PbK4O4 [P-1, no. 2] | hybrid DFT (HSE06) | calculated bandgap energy: 3.27 eV
trigonal Cs3Sb2Br9 [P-3m1, no. 164], germanium at the antimony position, 1-in-4 replacement | DFT (r2SCAN) | substitutional energy: 0.72 eV
Co3Cu [C2/m] | DFT-PBEsol | DOS within ~0.4 eV of EF: 0.942 states/eV per atom | spin polarisation in the vicinity of the Fermi level: -64.41 % | maximum local spin moment: 1.704 μB
ScYN2(010) [C2/m, no. 12], d_slab = 8.3 Å | DFT (LDA) | CBM depth below vacuum: 2.62 eV
AlAg2SrSb(100) [I4mm, no. 107], d_slab = 8.9 Å | DFT-PBE | work function φ: 3.13 eV
4H-Ag(0001), d_slab = 4.7 Å | DFT-PBEsol (remark: doubtful: the k-mesh, or the interpolation on it, may be too coarse) | work function φ: 4.53 eV [lab value: Ag (phase not stated): work function = 4.26 eV (relatively uncertain, photoemission)]
BiSbTe3 [R3m, no. 160], nanosheet, 2 ML | PBE+D3(BJ) | average electron effective mass: 0.09 m_0
GaSe [P-6m2] | PBE+D3(BJ) | cell parameter a: 3.774 Å | unit-cell parameter c: 15.84 Å | density: 5.056 g/cm³ | average nearest-neighbor distance ⟨dNN⟩: 2.460 Å | average layer spacing d_avg: 7.919 Å [lab value: a = 3.755, c = 15.946 Å (ε (2H)); GaSe (hexagonal, layered): density = 5.03 g/cm³]
Se7S [Cm] | PBE+D3(BJ) | DOS within ~0.4 eV of EF: 0.464 states/eV per atom | enthalpy of mixing ΔH_mix with respect to pure Pbam selenium and Pbam sulfur: 14.63 meV/atom
Ge2Si5C(100) [I-4, no. 82], d_slab = 5.3 Å | DFT-PBE | average nearest-neighbor distance ⟨dNN⟩: 2.115 Å | slab thickness between the outermost nuclei: 4.989 Å | shortest interatomic contact: 1.884 Å
Mg3P2(10-11) [P-3m1, no. 164], d_slab = 12.5 Å | LAK | ionisation energy: 5.89 eV
MgTe, (110)-oriented film, thickness ~12 Å, S replacing the outermost Te atoms | DFT (LDA) | ionisation energy: 4.45 eV
AlBCO [P3m1, no. 156] | rev-vdW-DF2 | average electron effective mass: 0.51 m_0
Ni4HfAs2, (001)-oriented film, thickness: approx. 8 Å, indexing: ordered cell, substitution: Fe for outermost Ni | r²SCAN+rVV10 | work function φ: 4.25 eV
GeBiSb3Te7 [P3m1], neutral Te vacancy (site 1 of 7), 36-atom cell, from the pure elements | rev-vdW-DF2 | ΔEf: 1.61 eV
Si2GeC [P-4m2] | DFT-PBE | cell volume per atom: 15.4 Å^3/atom